Ag2Al2SeS3 (#5), Se antisite on the Al site (SeAl), optimal growth conditions for forming the defect; r²SCAN with HSE06 band edges; formation energy with Fermi level in mid gap 2.41 eV
MgHgCd2S4 (magnesium mercury cadmium sulfide) (#121), (110)-oriented surface, MgHgS2 termination above Cd2S2, from the bulk band edges; HSE; ionization energy 6.67 eV
Hf3IrCu2Al3 intermetallic (#189), (0001)-oriented surface, Cu2Al3 termination above Hf3Ir; r²SCAN; work function 4.73 eV
germanium (Ge), Ti in an interstitial position (Ti_i); r²SCAN with HSE06 band edges (remark: further charges may be stable); unpaired electrons (charge +2) 2; unpaired electrons (charge +1) 3